DFT results

According to DFT (LDA), C3H9ClSi [P2_1/m] (+3.6% shear, axes [001] and [010]) (remark: doubtful) has a hole mass (harmonic mean over directions) of 2.117 m_e.

At the MACE-MPA-0 (machine-learned potential) level, SeTiZr3 [Pm-3m] (remark: without LO-TO splitting) shows a highest zone-center phonon of 353 cm-1.

According to DFT-PBEsol, L12 TiCo3 [Pm-3m] (-3% biaxial strain in the (110) plane) has a density of 8.723 g/cm³, a mean distance to the nearest neighbour of 2.439 Å, a shortest distance from Ti to its first shell of neighbours of 2.439 Å, a longest distance from Ti to its first shell of neighbours of 2.542 Å and a strain normal to the (110) plane of 1.121 %.

According to PET-OMat-S (machine-learned potential), BiCaCu [P6_3/mmc] has a formation energy of -0.45 eV/atom.